DFT results

InGaAlSb3 (No. 8), +3% [001] uniaxial strain / TPSSh / calculated smallest valence-to-conduction band gap at the same k-point 0.775 eV
Ru2V2CN3 (No. 65) / r²SCAN / ΔHf -0.11 eV/atom
Si3Se4 (C2/m) / HSE / calculated electronic band gap 0.00 eV
C12H10Cl2ZnN2O4 (P-1), +1.5% uniaxial strain along [100] / LDA / calculated smallest valence-to-conduction band gap at the same k-point 2.424 eV
CsScMnCl6 (No. 149) / GGA-PBEsol / largest single-site spin moment (m_max) 4.406 μB
AgCdF3 (No. 221) / r²SCAN+SOC / me* 0.46 m₀
RuOCl2 (No. 71) / HSE06+D3(BJ) / electronic density of states near the Fermi level (within about 0.2 eV) 0.187 states/eV per atom / average Fermi velocity 9.355 10⁵ m/s
ordered Ba0.25Sr0.75ZrO3 (No. 111), biaxially strained by +1% in the (001) plane / PET-OMAD-S (machine-learned potential) / strain energy Es 2.343 meV/atom / mean in-plane stress σ∥ (positive = tensile) 2.670 GPa